Calculated properties

HSE06-D3(BJ)//r²SCAN+rVV10 with a CCSD(T) cluster correction predicts that the reaction O-AlMeCl* + N2H4 → O-AlCl(NHNH2)* + CH4 (co-reactant's ligand exchange; following O-H* + AlMe2Cl → O-AlMeCl* + CH4; the grafted Al is bonded to one O and one OH of the surface) on (101) face of α-cristobalite (SiO2) bearing 4.9 single silanols (≡Si–OH) per square nanometre (1.63 nm² cell) (remark: r2SCAN+rVV10 missed its lab check on barriers; a lower path may exist) has a transition-state energy above the adsorbed reactants of 1.52 eV, a TS energy relative to isolated reactants of 0.25 eV and a reverse barrier from the adsorbed products of 1.22 eV.
RPBE//r²SCAN+rVV10 gives the etch step (*Ge)2(*GeH)Ge(SH) + HF(g) → (*Ge)2GeF(SH) + *GeH2 (HF breaking the Ge-Ge dimer bond) on Ge(100)-(2×1) with one SH and one H on each dimer, all SH on the same side of the dimer row (at a site where one Ge atom starts bonded to S at 2.26, Ge at 2.45, Ge at 2.46, Ge at 2.50 Å, 1.28 nm² cell) (remark: r2SCAN+rVV10 missed its lab check on barriers) a ΔE‡ relative to the adsorbed state of 1.64 eV, a transition state energy with respect to the separated reactants of 1.44 eV and a reverse barrier of 1.25 eV.
r²SCAN+rVV10 gives the etch step (*Si)(*SiH)2SiH + H2O(g) + NH3(g) → (*Si)(*SiH)2Si(OH) + H2(g) + NH3(g) (H2O replacing H, with NH3 as the proton's relay) on Si(110), with one H on each top Si atom (1.25 nm² cell) (remark: this method missed its lab check on barriers) an intrinsic activation barrier (referenced to the adsorbed reactants) of 0.95 eV, a TS energy relative to isolated reactants of 0.34 eV and an activation energy Ea of the reverse reaction from an intermediate of 1.22 eV.